r2SCAN gives Nb$_8$Mo [I4/mmm] a niobium 4d density of states at the Fermi energy per eV per niobium atom of 1.11 and a molybdenum 4d density of states at the Fermi energy per eV per molybdenum atom of 0.81.
r2SCAN gives Cu$_6$AgGa$_6$ [Immm] a copper 3d density of states at the Fermi energy per eV per copper atom of 0.086, a silver 4d density of states at the Fermi energy per eV per silver atom of 0.076, a gallium 4s density of states at the Fermi energy per eV per gallium atom of 0.081 and a gallium 4p density of states at the Fermi energy per eV per gallium atom of 0.34.
r2SCAN gives CoNiGa$_3$ [P2/m] a cobalt 3d density of states at the Fermi energy per eV per cobalt atom of 0.82, a nickel 3d density of states at the Fermi energy per eV per nickel atom of 0.43, a gallium 4s density of states at the Fermi energy per eV per gallium atom of 0.029 and a gallium 4p density of states at the Fermi energy per eV per gallium atom of 0.19.
r2SCAN gives Sc$_6$Ni$_{18}$Ge$_{11}$ [Immm] a scandium 3d density of states at the Fermi energy per eV per scandium atom of 0.46, a nickel 3d density of states at the Fermi energy per eV per nickel atom of 0.47, a germanium 4s density of states at the Fermi energy per eV per germanium atom of 0.020 and a germanium 4p density of states at the Fermi energy per eV per germanium atom of 0.28.
r2SCAN+U predicts that K$_3$FeTe$_2$O$_9$ [P-3m1] has an iron 3d density of states at the Fermi energy per eV per iron atom of 0.00, a tellurium 5s density of states at the Fermi energy per eV per tellurium atom of 0.003, a tellurium 5p density of states at the Fermi energy per eV per tellurium atom of 0.001 and an oxygen 2p density of states at the Fermi energy per eV per oxygen atom of 0.051.
r2SCAN predicts that YPt$_4$ZnAl$_2$ [R-3m] has an yttrium 4d density of states at the Fermi energy per eV per yttrium atom of 0.50, a platinum 5d density of states at the Fermi energy per eV per platinum atom of 0.15, a zinc 3d density of states at the Fermi energy per eV per zinc atom of 0.010 and an aluminum 3p density of states at the Fermi energy per eV per aluminum atom of 0.32.
r2SCAN gives Ba$_2$MgAgAu [P4/nmm] a barium 5d density of states at the Fermi energy per eV per barium atom of 0.89, a silver 4d density of states at the Fermi energy per eV per silver atom of 0.029 and a gold 5d density of states at the Fermi energy per eV per gold atom of 0.022.
r2SCAN predicts that PdCu$_5$Au$_6$ [Immm] has a palladium 4d density of states at the Fermi energy per eV per palladium atom of 0.24, a copper 3d density of states at the Fermi energy per eV per copper atom of 0.097 and a gold 5d density of states at the Fermi energy per eV per gold atom of 0.092.
r2SCAN gives Ti$_2$TaNi$_9$ [P4/mmm] a titanium 3d density of states at the Fermi energy per eV per titanium atom of 1.30, a tantalum 5d density of states at the Fermi energy per eV per tantalum atom of 1.84 and a nickel 3d density of states at the Fermi energy per eV per nickel atom of 0.42.
r2SCAN gives Cr$_2$Pd$_3$Pt$_3$ [Pmmm] a chromium 3d density of states at the Fermi energy per eV per chromium atom of 1.30, a palladium 4d density of states at the Fermi energy per eV per palladium atom of 1.13 and a platinum 5d density of states at the Fermi energy per eV per platinum atom of 1.16.
r2SCAN gives YNiCu [Pmma] an yttrium 4d density of states at the Fermi energy per eV per yttrium atom of 0.81, a nickel 3d density of states at the Fermi energy per eV per nickel atom of 0.54 and a copper 3d density of states at the Fermi energy per eV per copper atom of 0.090.
r2SCAN gives Hf$_6$Zr$_2$N [Fm-3m] a hafnium 5d density of states at the Fermi energy per eV per hafnium atom of 0.80, a zirconium 4d density of states at the Fermi energy per eV per zirconium atom of 1.11 and a nitrogen 2p density of states at the Fermi energy per eV per nitrogen atom of 0.046.
r2SCAN predicts that MgIn2Sn [P4/mmm] has an indium 5s density of states at the Fermi energy per eV per indium atom of 0.17, an indium 5p density of states at the Fermi energy per eV per indium atom of 0.29, a tin 5s density of states at the Fermi energy per eV per tin atom of 0.090 and a tin 5p density of states at the Fermi energy per eV per tin atom of 0.54.
r2SCAN+rVV10 predicts that Y$_6$Si$_2$SbSe$_3$ [C2/m] has an yttrium 4d density of states at the Fermi energy per eV per yttrium atom of 0.29, a silicon 3p density of states at the Fermi energy per eV per silicon atom of 0.087, an antimony 5s density of states at the Fermi energy per eV per antimony atom of 0.001, an antimony 5p density of states at the Fermi energy per eV per antimony atom of 0.073 and a selenium 4p density of states at the Fermi energy per eV per selenium atom of 0.040.
r2SCAN gives Fr$_2$AlTe$_3$O$_{12}$ [R-3m] an aluminum 3p density of states at the Fermi energy per eV per aluminum atom of 0.011, a tellurium 5s density of states at the Fermi energy per eV per tellurium atom of 0.001, a tellurium 5p density of states at the Fermi energy per eV per tellurium atom of 0.011 and an oxygen 2p density of states at the Fermi energy per eV per oxygen atom of 0.44.
r2SCAN gives PdAg$_4$Zn$_{15}$ [P4/mmm] a palladium 4d density of states at the Fermi energy per eV per palladium atom of 0.12, a silver 4d density of states at the Fermi energy per eV per silver atom of 0.029 and a zinc 3d density of states at the Fermi energy per eV per zinc atom of 0.004.